rev-vdW-DF2 on r²SCAN+rVV10 geometries predicts that the reaction Si-OH + CH3OH → Si-OCH3 + H2O of one molecule with one Si-OH bond in amorphous Si36O75H6 cell representing SiO2 with one OH per six silicon atoms (for a representative 1.61 Å bond between the Si under attack (bound to 4 O) and the leaving-group O (bound to 1 H and 1 Si, bond angle 123°)) (remark: not checked against measurements; the glass is a bond-switching model; other bonds change too) has a pre-reactive complex energy relative to the separated reactants (free molecule and empty glass) of -0.63 eV.